Simulation summary

| crystal | symmetry | method | G_Hill [GPa] | Young's modulus E in the Hill approximation [GPa] | elastic stiffness coefficient c11 [GPa] | elastic stiffness coefficient c12 [GPa] | elastic stiffness coefficient c13 [GPa] | elastic stiffness coefficient c33 [GPa] |
|---|---|---|---|---|---|---|---|---|
| Hf3Sn3N8 | R-3m | PET-OMat-S (machine-learned potential) | 80.18 | 209.5 | 298.3 | 138.8 | 108.3 | 316.1 |